{"formula": "AuLiSn", "sg": "P6_3/mmc", "xc": "r²SCAN", "formation energy [eV/atom]": -0.4}
{"formula": "PbCN2", "sg": "P21/m", "xc": "r²SCAN+rVV10", "hole mass in the heaviest direction [mₑ]": 2.22, "holes' distance to the next band at their edge [eV]": 0.69, "electrons' least distance to the next band, among the states near their edge [eV]": 1.87, "holes' least distance to the next band, among the states near their edge [eV]": 0.28, "hole mass in the lightest direction within the layers [mₑ]": 0.32, "ratio of the heaviest to the lightest hole mass within the layers": 3.3}